| formula | symmetry | method | result |
|---|---|---|---|
| Ga8Mg2Zn | P4/mmm, no. 123 | r2SCAN | (ρλ)_max (worst transport axis) 10.4 ×10⁻¹⁶ Ω m² |
| RhAuZn2 | P4/mmm | r2SCAN | unscreened Drude plasma frequency ħω_p 4.84 eV; smallest eigenvalue of the unscreened plasma frequency tensor 4.39 eV; lowest-energy plasmon 13.17 eV; solar energy absorption of an opaque layer 43 %; visible light transmittance of a 10 nm film 28 %; hyperbolic window width 0.00 eV |
| TiW5Cr6 | Immm | r2SCAN | formation energy per atom 0.11 eV per atom |
| Pt5Sn | C2/m, no. 12 | r2SCAN | Pt 5d contribution to N(E_F) in states per eV per Pt atom 0.88; Sn 5s contribution to N(E_F) in states per eV per Sn atom 0.067; Sn 5p contribution to N(E_F) in states per eV per Sn atom 0.17 |
| Rh3Sc2Si5 | C2/c, no. 15 | r2SCAN | unscreened Drude plasma frequency ħω_p 2.20 eV; smallest eigenvalue of the unscreened plasma frequency tensor 2.06 eV; lowest-energy plasmon 19.24 eV; solar energy absorption of an opaque layer 49 %; visible light transmittance of a 10 nm film 27 %; hyperbolic window width 0.00 eV |
| Cl3La3N2 | Cmcm, no. 63 | r²SCAN+rVV10 | cell volume per atom 22.3 A^3/atom |
| Rb2NaAgF6 | Fm-3m | r2SCAN | mean atoms-in-molecules (AIM) charge on Rb 0.91 e; mean atoms-in-molecules (AIM) charge on Na 0.90 e; mean atoms-in-molecules (AIM) charge on Ag 1.56 e; mean atoms-in-molecules (AIM) charge on F -0.72 e |
| MnPd3Al2 | P4/mmm | r2SCAN | ε_2^inter(0.5 eV) 57; ε_2^inter(0.75 eV) 71; ε_2^inter(1 eV) 40; ε_2^inter(1.25 eV) 19; ε_2^inter(1.5 eV) 12; ε_2^inter(2 eV) 11 |
| SnTaS3 | Pnma | r²SCAN+rVV10 | distance between the nearest tantalum and sulfur atoms 2.45 Å; distance between the nearest tin and sulfur atoms 2.58 Å |
| BrFHLa | R-3m, no. 166 | r²SCAN+rVV10 shifted to the HSE06 gap | zero-frequency electronic refractive index 1.91; ion-clamped dielectric constant 3.65; refractive index at 589 nm 1.95; Δn(λ → ∞) 0.087; birefringence at 589 nm 0.095; Abbe number V_d 34 |
| Am2ZrTiO6 | I4/m | r²SCAN+U | reflectance at 450 nm 19 %; reflectance at 550 nm 20 %; reflectance at 633 nm 16 %; reflectance at 650 nm 14 % |
| Ga2(TeO3)3·3H2O | R3c, no. 161 | r2SCAN | electron mass m* in the basal (ab) plane 2.0 m0; electron m* (∥ c) 2.4 m0 |
| As4HfTi3 | P3m1, no. 156 | r2SCAN | ε_2^inter(3 eV) 13; ε_2^inter(5 eV) 9.1 |
| C9H11N3O2S | P-1, no. 2 | r²SCAN+rVV10 shifted to the HSE06 gap | computed blueshift of the absorption onset from the bandgap 0.04 eV; direct optical absorption onset E_onset at 10 μm⁻¹ 3.31 eV; direct contribution to the absorption coefficient at 589 nm 0.00 per μm; ideal solar cell efficiency for a 0.5 μm thick absorber with direct absorption only 2.2 % |
| Au2Ca3Ga | P4/mmm, no. 123 | r2SCAN | electronic density of states at the Fermi level N(E_F) 0.59 per eV per atom |
| CuMgRh2Y4 | P4/mmm, no. 123 | r2SCAN | ε_2^inter(0.5 eV) 75; ε_2^inter(0.75 eV) 34; ε_2^inter(1 eV) 21; ε_2^inter(1.25 eV) 11; ε_2^inter(1.5 eV) 10; ε_2^inter(2 eV) 7.9 |
| LiRu3Y4 | P4/mmm, no. 123 | r2SCAN | (ρλ)_max (worst transport axis) 20.2 ×10⁻¹⁶ Ω m² |
| Ag2K2Se4Zr | C222, no. 21 | r²SCAN+rVV10 | mean K Bader volume 23.0 Å3; mean Ag Bader volume 23.2 Å3; mean Zr Bader volume 14.8 Å3; mean Se Bader volume 36.8 Å3 |
| Al6CoGa2 | Immm, no. 71 | r2SCAN | C44 69.5 GPa; C55 21.3 GPa; C66 75.5 GPa |
| FrAsO2 | Pbcm | r2SCAN | mean Fr Bader volume 39.1 Å3; mean As Bader volume 23.2 Å3; mean O Bader volume 17.5 Å3 |
| BiMoO4 | Pnc2, no. 30 | HSE06 | computed E_g (direct) 1.48 eV |
| Cr2FeIr8 | C2/m, no. 12 | r2SCAN | mean atoms-in-molecules (AIM) charge on Cr 1.04 e; mean atoms-in-molecules (AIM) charge on Fe 0.84 e; mean atoms-in-molecules (AIM) charge on Ir -0.37 e |
| C17H13BrO2Se | P-1, no. 2 | r²SCAN+rVV10 shifted to the HSE06 gap | n (λ = 589 nm, E at 33° to a) 1.80; index of refraction at 589 nm along a principal axis tilted 29° from b 1.96; n (λ = 589 nm, E at 4° to c) 2.12 |
| Hf3CoC | Cmcm | r2SCAN | formation energy per atom -0.56 eV per atom |